Computed values

With ωB97M-V//r2SCAN+rVV10, we obtain for the reaction [C7H5O2]* + Ru(tmm)(CO)3 → [C7H5O2]Ru(tmm)(CO)2* + CO (Ru(tmm)(CO)3 = tricarbonyl(trimethylenemethane)ruthenium) at a full inhibitor layer of benzoic acid (bound by PhCOOH + NH2* → C7H5O2* + NH3; 4.3 per nm²) on amorphous Si$_{3}$N$_{4}$ film surface with NH$_{2}$ and NH site densities of 4.3 and 4.3 nm⁻², respectively (1.16 nm² cell) (remark: not checked against measurements; from a constrained structure, not a true saddle; its edge-sharing tetrahedra may be unusually reactive; one patch of a glass that a learned potential made; the slab has a lower form) a ΔE‡ relative to the separated reactants of 4.84 eV and a transition-state energy relative to the adsorbed state of 5.41 eV. With B2GP-PLYP-D3(BJ)//ωB97X-D3(BJ), we obtain for the gas-phase dissociative ionization e⁻ + SnCl2(SMe2) → SnCl(SMe2) + Cl⁺ + 2 e⁻ (remark: not checked against measurements) a thermodynamic threshold energy at 0 K of 16.90 eV. With ωB97X-D3(BJ), we obtain for the gas-phase protolysis Pt(MeCp)(CH3)3 + HCOOH → Pt(HCOO)(MeCp)(CH3)2 + CH4 an entropy of the singlet transition state for step 2 of 2 relative to the separated reactants at 298 K and 1 bar of -178.1 J/(mol K) and a change in zero-point energy from the free reactants to the transition state of step 2 of 2 on the singlet surface of -0.5 kJ/mol. With RPBE//r2SCAN+rVV10, we obtain for the ligand transfer O* + BF3 → O-BF2* + F*, which hands F to a top In atom (originally bonded to 5 O) on bare bixbyite In2O3(111) (1.78 nm² cell) (remark: not checked against measurements) an adsorption energy before reaction (negative if bound) of -0.83 eV. With ωB97M-V/C-PCM//B3LYP-D4, we obtain for the aqueous cleavage of the Si-O bond of Si(CH2SiH3)(OH)2-OSiH3 (a cluster model of a low-k film or a silane's monolayer) by H3PO4 (3 further explicit waters, etchant at 1 mol/L, associative path) (remark: this method missed its lab check) a ΔG‡ at 25 °C (maximum rise in G from the reactants or any prior minimum) of 88.9 kJ/mol and a log10 of the Eyring rate constant per bond (s⁻¹) at 25 °C and 1 M etchant of -2.8. Calculations on the mean spectrum of 8 random O atoms in amorphous In-Ga-Zn oxide (In:Ga:Zn = 10:1:1) (defect-free, quenched sample 4, 1 eV broadening, energy scale calibrated to ZnO's measured peak) with r2SCAN with half a core hole (remark: not checked against measurements; a learned potential made the glass) yield an O K-edge absorption intensity at the top of peak 1 of 2 (as a cross section) of 1.01 Mb and an O K-edge absorption cross section at the 2nd of 2 peaks of 0.81 Mb. With GGA-PBEsol, we obtain for the open step along [11-2] on the N-ended (111) surface of TiN (space group Fm-3m) (unreconstructed, one layer high, from the vicinal (375) surface with terraces 7.4 Å wide, lowest-energy edge termination in PBEsol at midway chemical potentials, whose least coordinated atom is N with 3 neighbours, with 1 fewer N atom per period than the crystal and its terraces would have, for the Ti atom with 4 neighbours within 2.53 Å) an outward displacement from the bulk position normal to the vicinal surface of -0.25 Å, an average change from bulk in the lengths of bonds to neighboring atoms of -7.6 % and an ε$_{d}$ − E$_{F}$ (occupied states only) of -3.71 eV. With LAK on r2SCAN geometries, we obtain for an O atom (bonded to 1 Ga and 3 Zn at 1.89 to 2.17 Å) in amorphous InGaZnO$_{4}$ (defect-free, quenched sample 5) (remark: such values missed their lab check; a learned potential made the glass) a ¹⁷O NMR quadrupolar coupling parameter C_Q of 4.26 MHz. Calculations on interstitial O at the Σ5 (210)[001] symmetric tilt grain boundary in fcc Cu (one O atom per 0.14 nm² of boundary, pulled along its normal at 0 K with the lateral lattice held, 30-site bicrystal 3.6 Å across at its narrowest with boundaries 12 Å apart) with RPBE (remark: not checked against measurements) yield a last normal stress before it first gives way of 0.6 GPa. With r2SCAN+rVV10, we obtain for the reaction RuCp2 → C10H9Ru* + H* (by C-H scission; RuCp2 = bis(cyclopentadienyl)ruthenium) at a full inhibitor layer of trimethoxy(propyl)silane (bound by Si(nPr)(OMe)3 → SiC6H15O3* + ½ H2; 1.9 per nm²), less one molecule per cell, on clean (0001) facet of Ru (1.57 nm² cell) (remark: not checked against measurements) an E(adsorbed products) − E(separated reactants) of -2.06 eV. With RPBE ΔSCF on r2SCAN+rVV10 geometries, we obtain for a C atom (bonded to H and 2 C, and to Ir of the surface; C-C 1.49 to 1.54 Å, C-surface Ir 2.10 Å) of intact adsorbed pyrrole on Ir(111) surface with a 1/4 ML (2×2) oxygen overlayer in fcc hollow sites (coverage 0.98 per nm²) (remark: not checked against measurements; a bond of the surface opens) a core-level C 1s binding-energy shift (relative to C bonded to H and 2 C in gaseous pyrrole, after adding the adsorbate-free surface's work function) of -0.63 eV. Calculations on bis(tert-butylimido)bis(dimethylamido)molybdenum adsorbed on a full inhibitor layer of acetylacetone (enol) (bound by Hacac + OH* → C5H7O2* + H2O; 3.6 per nm²), less one molecule per cell, on a-Al$_{2}$O$_{3}$ with a surface OH coverage of 7.2 per nm² (1.11 nm² cell) with transition-state theory on HSE06-D3(BJ)//r2SCAN+rVV10 (remark: not checked against measurements; crowded by its periodic images; one patch of a glass that a learned potential made; the slab has a lower form; with estimated vibrations) yield an Arrhenius activation energy of molecular desorption at 250 °C of 0.99 eV, a log10 of the molecular desorption rate constant in s⁻¹ at 150 °C of 7.9, a log10 of the molecular desorption rate constant in s⁻¹ at 250 °C of 10.2 and a log10 of the molecular desorption rate constant in s⁻¹ at 350 °C of 11.7. Calculations on the gas-phase dissociation ZrF4(CO)⁺ (in loosely held pieces) → ZrF3(CO)⁺ + F with ωB97M-V//ωB97X-D3(BJ) (remark: not checked against measurements; DFT may falsely share the charge between the ion's pieces) yield a dissociation energy at 0 K of 1.38 eV. Calculations on an isolated pair of neutral V and Nb atoms (lowest electronic state found, relative to the separate atoms) with scalar-relativistic MP2 (remark: not checked against measurements; less sure, as one determinant describes the pair poorly; far from CCSD(T), as second order isn't enough) yield an interatomic potential at 1.8 Å of -8.262 eV. Calculations on gaseous InMe2(Me-amd) (name: (N,N'-dimethylacetamidinato)dimethylindium) with binary-encounter-Bethe (BEB) theory on Hartree-Fock orbitals with an ωB97M-V threshold (remark: not checked against measurements) yield an electron collisional ionisation rate coefficient in a Maxwellian plasma with kT_e = 2 eV of 8.8e-16 m³/s, an electron collisional ionisation rate coefficient in a Maxwellian plasma with kT_e = 3 eV of 5.7e-15 m³/s, an electron collisional ionisation rate coefficient in a Maxwellian plasma with kT_e = 5 eV of 3.3e-14 m³/s and an electron collisional ionisation rate coefficient in a Maxwellian plasma with kT_e = 10 eV of 1.6e-13 m³/s. With HSE06 hybrid DFT, we obtain for N on O's site next to N on O's site in monoclinic HfO2 (space group P21/c) (charge +3, spin 1/2, on the O site with 3 Hf at a mean 2.08 Å and the O site with 3 Hf at a mean 2.08 Å, about C1 symmetry, nucleus: Hf with 5 O at 2.00 to 2.11 Å and 2 N at 2.28 to 2.33 Å, 2.28 Å from the atom with the most spin) a Voronoi atomic spin population ρ of 0.065 electrons, a site-projected net spin of p character (PAW sphere) of 0.004 electrons and a d-projected spin magnetization within the atom's PAW sphere of 0.048 electrons. With optB88-vdW//r2SCAN+rVV10, we obtain for the reaction Hf(NMe2)4 → Hf(NMe2)3* + NMe2* (Hf(NMe2)4 = tetrakis(dimethylamido)hafnium) on monoclinic ZrO$_{2}$($\bar{1}$11), hydroxylated (4.5 bridging OH per nm²) (1.33 nm² cell) (remark: r2SCAN+rVV10 missed its lab check on barriers; includes a rearrangement of the surface) a transition-state energy relative to the adsorbed state of 1.18 eV. Calculations on the etch step (*O)2Si(CH3)2 + HF(g) → (*O)SiF(CH3)2 + *OH (HF breaking the Si-O back bond) on amorphous SiO2 with 4.1 Si-CH3 per nm² (at the Si that starts bonded to O at 1.64, O at 1.65, C at 1.84 and C at 1.85 Å, whose 1.65 Å bond breaks, 1.45 nm² cell) with rev-vdW-DF2//r2SCAN+rVV10 (remark: r2SCAN+rVV10 missed its lab check on barriers; may include the release of crowding strain; one patch of a glass that a learned potential made; one site of one small amorphous model) yield a ΔE‡ relative to the adsorbed reactants of 1.27 eV, a saddle-point energy relative to the separated-reactant asymptote of 0.86 eV and a reverse barrier height of 1.17 eV. With r2SCAN meta-GGA, we obtain for cubic Ge (space group Fd$\bar{3}$m) (in compression along [100], other stresses relaxed) (remark: not checked against measurements) an ideal strength in compression (first peak of true stress vs. strain) of 10.0 GPa, a nominal compressive strain at the stress maximum of 18 % and a theoretical strength as a fraction of the modulus of elasticity E of 0.099. Calculations on the gas-phase reaction ZrCl3(acac) → ZrCl3 + acac (acac: acetylacetonato) with a collision-limit estimate on ωB97M(2)//PBE0-D3(BJ) (remark: not checked against measurements) yield a log10 of the upper limit to the high-pressure-limit rate constant (s⁻¹) at 200 °C of -35.1, a log10 of the upper limit to the high-pressure-limit rate constant (s⁻¹) at 300 °C of -25.5 and a log10 of the upper limit to the high-pressure-limit rate constant (s⁻¹) at 400 °C of -18.7. With LAK on r2SCAN geometries, we obtain for an O atom (bonded to 3 In; to 4 In without the defect; 3.96 Å from the defect) at interstitial H (charge -1; as a hydroxyl; nearest metals Ga at 2.3 Å, In at 2.5 Å, In at 2.5 Å, In at 2.8 Å and Ga at 2.9 Å) in a-InGaZnO (In:Ga:Zn = 3:1:1) (remark: such values missed their lab check; a learned potential made the glass; it may ionize in a larger cell; metals trap two of the electrons, and in HSE06 such forms are almost never as stable as charge +1; includes a lasting rearrangement of the glass) a ¹⁷O NMR quadrupolar coupling parameter C_Q of 3.52 MHz. With DFT-LDA, we obtain for a superlattice of alternating (001) layers of anatase TiO$_{2}$ and ZrO$_{2}$ (1 and 1 cation planes in turn, stress-free, space group C2, the ideal anatase cell's axes a ≤ b) (remark: the same calculation in PBEsol on the r2SCAN+rVV10 structure missed its lab check) an optical dielectric constant along the a axis of 5.51, a high-frequency relative permittivity ε$_{∞}$ in the b direction of 5.51 and a high-frequency relative permittivity parallel to the c axis of 5.06. Calculations on the ligand-exchange pathway from SiH₃N(CH₃)₂ + AlCl₃ to SiH₂ClN(CH₃)₂ + AlHCl₂ in the gas phase with ωB97X-D3(BJ) yield an entropy of activation at 298 K and 1 bar (singlet pathway, from separated reactants) of -176.2 J/(mol K) and a ΔZPE‡ (singlet, relative to separated reactants) of 7.4 kJ/mol. With a collision-limit estimate on CCSD(T)//PBE0-D3(BJ), we obtain for the gas-phase reaction SnH2Cl2 → SnH2Cl + Cl (remark: not checked against measurements) a log10 of the upper limit to the high-pressure-limit rate constant (s⁻¹) at 200 °C of -24.5, a log10 of the upper limit to the high-pressure-limit rate constant (s⁻¹) at 300 °C of -17.3 and a log10 of the upper limit to the high-pressure-limit rate constant (s⁻¹) at 400 °C of -12.2. With HSE06 ΔSCF on r2SCAN geometries, we obtain for a Zn atom (neighbours O at 2.01, 2.09, 2.11, 2.16, 2.19 and 2.22 Å; nearest metal In at 2.99 Å) in a-InGaZnO (In:Ga:Zn = 2:1:1) (defect-free, quenched sample 2) (remark: not checked against measurements; a learned potential made the glass) a ΔE$_{B}$(Zn 2p) with respect to the pristine-film Zn average of -0.29 eV. With PBEsol ΔSCF on r2SCAN+rVV10 geometries, we obtain for an O atom (bonded to C) of gaseous acetaldehyde (MeCHO) (isolated molecule) an O 1s core ionization energy (vacuum-level reference, calibrated using one measured peak) of 538.56 eV and a ΔBE(O 1s) vs. gas-phase H$_{2}$O (reference O bonded to 2 H) of -1.34 eV. With HSE06 hybrid DFT, we obtain for the V_Zr center (V = vanadium) in free-standing monolayer ZrS$_{2}$ (1T polytype) a charge state with the lowest formation energy at midgap E$_{F}$ of -1 e, a most positive stable charge state of 2 e and a lowest stable charge state of -1 e. Calculations on O vacancy near the amorphous HfO$_{2}$/amorphous InGaZn$_{4}$O$_{7}$ interface (0.6 Å into the amorphous InGaZn4O7 from interface 1, total charge 0, reaction: the O vacancy + H2 → 2 H on its cations) with HSE06 hybrid DFT (remark: one path at one site in one model; the H2 is bound to the site; the reactants have a lower arrangement; not checked against measurements) yield an energy of the initial state with respect to the neutral site plus free H$_{2}$ of 1.29 eV. Calculations on a free-standing (11-20) film of 6 cation layers cut from wurtzite (P63mc) ZnO (bare) with r2SCAN+rVV10 (remark: not checked against measurements) yield a surface stress along the 5.20 Å cell edge (tensile positive) of -0.83 N/m, a surface stress perpendicular to the 5.20 Å cell edge (tensile positive) of -0.31 N/m and a shear surface stress abs(f$_{12}$) (axis 1 along the 5.20 Å lattice vector) of 0.00 N/m. Calculations on the gas-phase ligand exchange InCl3 + SiH3N(CH3)2 → In(N(CH3)2)Cl2 + SiH3Cl with collision-limit rate theory on CCSD(T)//ωB97X-D3(BJ) (remark: not checked against measurements; no saddle was found, and the real rate may be far lower; the pair may be trapped as a complex) yield a log10 of an upper bound on the high-pressure-limit rate coefficient in cm³ molecule⁻¹ s⁻¹ at 100 °C of -15.3, a log10 of an upper bound on the high-pressure-limit rate coefficient in cm³ molecule⁻¹ s⁻¹ at 200 °C of -14.2, a log10 of an upper bound on the high-pressure-limit rate coefficient in cm³ molecule⁻¹ s⁻¹ at 300 °C of -13.4 and a log10 of an upper bound on the high-pressure-limit rate coefficient in cm³ molecule⁻¹ s⁻¹ at 400 °C of -12.9. Calculations on Ta(CH$_{3}$)$_{3}$Cl$_{2}$(ads) → Ta(CH$_{3}$)$_{2}$Cl$_{2}$(ads) + CH$_{3}$(ads) on ε-TaN(10$\bar{1}$1) (N termination) with RPBE//rev-vdW-DF2 (remark: it probably has a faster way to split; further bonds break past the saddle; the top lies below the separated reactants or products) yield an activation energy (E$_{a}$) relative to the adsorbed reactant state of -0.04 eV and an E$_{TS}$ − E(gas-phase reactant) of -1.58 eV. Calculations on the reaction CoCp(CO)* → Co(CO)* + (Cp)* on Co(0001) with optB88-vdW//rev-vdW-DF2 (remark: this method puts whole depositions too far uphill) yield a ΔE$_{rxn}$ (species adsorbed separately) of 0.49 eV.